Crystal & Case & Method & Remark & IR intensity per cell from the dynamic dipole normal to the surface [km/mol] \\
\hline
otherwise hydrogen-covered silicon (110) face & band of the rock of CH3 bonded to Si (mixed with the wag of SiH2 bonded to C and Si; the higher in wavenumber of 2 such; 2 modes per cell) at the reacting site after the step SiH3CH3(g) → SiH2CH3* + H* (at two bonded surface atoms (bare Si and bare Si)), 1.3 nm² cell & rev-vdW-DF2 & not checked against measurements; the product may have lower forms & 94 \\